DFT results

Rh$_3$CuZn$_2$ (Cmmm, no. 65); r²SCAN; ρλ figure of merit along the worst transport axis: 9.65 ×10⁻¹⁶ Ω m²; spin polarization of the current: 29 %
HoPS (Pnma, no. 62); r²SCAN; electric field gradient V$_{zz}$ at P: -11.3 ×10²¹ V/m²; EFG asymmetry (P): 0.57